DFT results

| Formula | System | Method | Remark | Residual kinetic energy of the retained atoms when the run ends at 421 fs [eV] | Potential energy change at the end of the simulation (421 fs) [eV] | Dissipated energy E_diss from damping that mimics the surrounding solid (end of run, 421 fs) [eV] |
|---|---|---|---|---|---|---|
| clean Si(100)-p(2×2) (buckled dimers) + 13.5 F/nm² | one impact of a neutral 35 eV Ar atom, impinging along the normal, aimed 0.1 Å from the highest Si, with the line 1.30 Å from an F atom 0.8 Å over the top and 1.50 Å from an F atom 0.6 Å over the top, surface at 0 K | r2SCAN molecular dynamics | one trajectory, not a mean | 8.24 | 12.68 | 12.10 |